Compound & Case & Functional & Remark & Result \\
\hline
freestanding (0001)-oriented film of wurtzite ZnO (P63mc, 6 cation layers thick) & 2×2 cell, with 1 × (Cl⁻ added on the positive face and H⁺ added on the negative face) per 36 Å² cell & r2SCAN on r2SCAN+rVV10 geometries & not checked against measurements; unsure, as the film's gap is nearly or fully closed in r2SCAN+rVV10; sensitive to the arrangement of H & vacuum level difference between the polar faces (positive minus negative) -1.88 eV \\
reaction Rh(EtCp)(chd)* → Rh(cyclo[C(CHCH3)CHCHCHCH])(chd)* + H* on Rh(211) precovered with 7.3 CO per nm² & 1.78 nm² cell, chd: 1,3-cyclohexadiene & harmonic transition-state theory on optB88-vdW//rev-vdW-DF2 & the same calculation in rev-vdW-DF2 missed its lab check on clean surfaces' barriers; may be too fast, as any rise to the separated fragments isn't counted & lg(k$_{fwd}$/s⁻¹) at 200 °C 5.3; lg(k$_{fwd}$/s⁻¹) at 300 °C 6.6; lg(k$_{fwd}$/s⁻¹) at 400 °C 7.4; log₁₀ of the reaction probability per gas-surface collision at 300 °C, without blocking by the layer 0.0 \\
P diffusion along the coincidence interface of Ru(0001) with O-terminated α-quartz SiO2(0001) & matched at 13:4 surface cells, rotated by 13.9°, SiO2 strained by -0.9% and -0.9% & DFT-PBEsol & the same calculation in r2SCAN missed its lab check; an idealized interface & migration barrier of the P_Ru–V_Ru complex in the [2$\bar{1}$$\bar{1}$0] direction 2.71 eV; migration barrier of the P_Ru–V_Ru complex in the [01$\bar{1}$0] direction 2.71 eV; P interstitial/interstitialcy migration energy, [2$\bar{1}$$\bar{1}$0] direction 2.59 eV; P interstitial/interstitialcy migration energy, [01$\bar{1}$0] direction 2.59 eV \\
SiO2 on Si0.75Ge0.25(110) strained to Si & Si dangling bond (backed by three Si, a centre of the Pb family) with B in place of the Si near the interface, 0.8 Å into the Si0.75Ge0.25 from interface 2 & DFT-HSE06 & one site in one model & net magnetic moment (spin only) in charge state -1 1 μ_B; shortest bond distance from the B atom, to a neighbouring Si, charge state -1 1.990 Å; IAO charge of the B atom, charge state -1 -0.82 e; max. Hirshfeld spin per atom (B, q = -1) 0.41 μ_B \\